First-principles data

Q: What does r²SCAN give for cubic Zr6InGa (space group Pm-3, no. 200)?
A: The interband contribution to ε2 at 3 eV is 11 and the interband contribution to ε2 at 5 eV is 7.6.

Q: What does r²SCAN give for EuGe2-type strontium digermanide?
A: The interband contribution to ε2 at 3 eV is 20 and the interband contribution to ε2 at 5 eV is 8.4.

Q: What does r²SCAN give for tetragonal Mg2AuIn8 (space group P4/mmm, no. 123)?
A: The interband contribution to ε2 at 0.5 eV is 179, the interband contribution to ε2 at 0.75 eV is 103, the interband contribution to ε2 at 1 eV is 58, the interband contribution to ε2 at 1.25 eV is 50, the interband contribution to ε2 at 1.5 eV is 40 and the interband contribution to ε2 at 2 eV is 17.

Q: What does r²SCAN give for Ba2Pt2Sn (space group Immm)?
A: The interband contribution to ε2 at 0.5 eV is 37, the interband contribution to ε2 at 0.75 eV is 30, the interband contribution to ε2 at 1 eV is 18, the interband contribution to ε2 at 1.25 eV is 18, the interband contribution to ε2 at 1.5 eV is 11 and the interband contribution to ε2 at 2 eV is 16.

Task: estimate the r²SCAN result for cubic Ba2PdAu (space group Fm-3m, no. 225).
Answer: interband contribution to ε2 at 0.5 eV 0.22, interband contribution to ε2 at 0.75 eV 0.19, interband contribution to ε2 at 1 eV 0.19, interband contribution to ε2 at 1.25 eV 1.6, interband contribution to ε2 at 1.5 eV 4.1 and interband contribution to ε2 at 2 eV 18

Task: estimate the r²SCAN result for cubic La6NiSn2 (space group Fm-3m, no. 225).
Answer: interband contribution to ε2 at 3 eV 14 and interband contribution to ε2 at 5 eV 7.1

Q: What does r²SCAN give for Y2NiSn6 (space group Cmmm)?
A: The interband contribution to ε2 at 3 eV is 18 and the interband contribution to ε2 at 5 eV is 7.5.

Q: What does r²SCAN give for tetragonal MoFe2Pt (space group I-4m2, no. 119)?
A: The interband contribution to ε2 at 0.5 eV is 71, the interband contribution to ε2 at 0.75 eV is 51, the interband contribution to ε2 at 1 eV is 43, the interband contribution to ε2 at 1.25 eV is 37, the interband contribution to ε2 at 1.5 eV is 33 and the interband contribution to ε2 at 2 eV is 32.

Q: What does r²SCAN give for hexagonal Sc4GaC2As (space group P-6m2, no. 187)?
A: The interband contribution to ε2 at 0.5 eV is 6.0, the interband contribution to ε2 at 0.75 eV is 8.5, the interband contribution to ε2 at 1 eV is 13, the interband contribution to ε2 at 1.25 eV is 20, the interband contribution to ε2 at 1.5 eV is 17 and the interband contribution to ε2 at 2 eV is 13.

Q: What does r²SCAN give for rhombohedral LaScPd2 (space group R-3m, no. 166)?
A: The interband contribution to ε2 at 0.5 eV is 45, the interband contribution to ε2 at 0.75 eV is 32, the interband contribution to ε2 at 1 eV is 23, the interband contribution to ε2 at 1.25 eV is 22, the interband contribution to ε2 at 1.5 eV is 25 and the interband contribution to ε2 at 2 eV is 15.

Q: What does r²SCAN give for orthorhombic NbZnAl (space group Imma, no. 74)?
A: The interband contribution to ε2 at 3 eV is 20 and the interband contribution to ε2 at 5 eV is 10.

Q: What does r²SCAN give for cubic YHg (space group Pm-3m, no. 221)?
A: The interband contribution to ε2 at 3 eV is 12 and the interband contribution to ε2 at 5 eV is 6.5.

Task: estimate the r²SCAN result for Hf2PtP2 (space group P63/mmc).
Answer: interband contribution to ε2 at 0.5 eV 32, interband contribution to ε2 at 0.75 eV 36, interband contribution to ε2 at 1 eV 32, interband contribution to ε2 at 1.25 eV 30, interband contribution to ε2 at 1.5 eV 25 and interband contribution to ε2 at 2 eV 21

Task: estimate the r²SCAN result for orthorhombic RhGa2Sn (space group Cmcm, no. 63).
Answer: interband contribution to ε2 at 0.5 eV 29, interband contribution to ε2 at 0.75 eV 42, interband contribution to ε2 at 1 eV 45, interband contribution to ε2 at 1.25 eV 37, interband contribution to ε2 at 1.5 eV 35 and interband contribution to ε2 at 2 eV 27

Task: estimate the r²SCAN result for cubic La7Zn (space group Fm-3m, no. 225).
Answer: interband contribution to ε2 at 3 eV 7.0 and interband contribution to ε2 at 5 eV 5.1

Task: estimate the r²SCAN result for trigonal Zn4Ga7Al (space group P-3m1, no. 164).
Answer: interband contribution to ε2 at 0.5 eV 129, interband contribution to ε2 at 0.75 eV 77, interband contribution to ε2 at 1 eV 44, interband contribution to ε2 at 1.25 eV 29, interband contribution to ε2 at 1.5 eV 30 and interband contribution to ε2 at 2 eV 31